Q: What does HSE06 give for the O vacancy in TiN(001)/m-HfO₂(010)/TiN(001) (N = 9.4×10¹³ cm⁻², 2.2 Å from the electrode's outermost plane at interface 2, site with 4 Hf and 1 Ti bonds) (remark: one site in one model)?
A: The Bader electron transfer from the defect to the electrode is 0.20.

Task: estimate the LAK result for substitutional Al on the Hf site in the TiN(111)/orthorhombic Hf₀.₅Zr₀.₅O₂/TiN(111) stack with 5.6 extra O atoms per nm² (6.3×10¹³ defects/cm² in orthorhombic Hf₀.₅Zr₀.₅O₂, on a site with 7 O neighbors, 3.1 Å from the electrode's surface plane at interface 1) (remark: one site in one model).
Answer: Bader electron transfer from the defect to the electrode -0.41 and Q_Bader(Al) 2.58 e